When the fourth intermediate in the aqueous cleavage of the Ta-O bond of TaO(OH)2-OTaO(OH)2 (a cluster model of Ta2O5) by HF2⁻ (3 further explicit waters, etchant at 1 mol/L, a path on which the metal first binds the new group; at this point: with the bond whole and a new group other than water on the metal) is calculated with B3LYP-D4/C-PCM, the Ta–O_LG distance (LG: leaving group) is 2.140 Å.

We ran ωB97X-D3(BJ) on Ta(CH3O)I4 + CH3OH → Ta(CH3O)2I3 + HI (gas-phase protonolysis) and found that its length of the newly formed Ta–O bond in the first product is 1.86 Å, its first-product Mayer bond order for the newly created Ta–O bond is 1.22, its q_Ta (Hirshfeld, product 1) is 0.53 e, its interatomic distance R(H-I) of the newly created bond in the second product is 1.61 Å and its MBO of the newly formed H–I bond in product 2 is 0.99.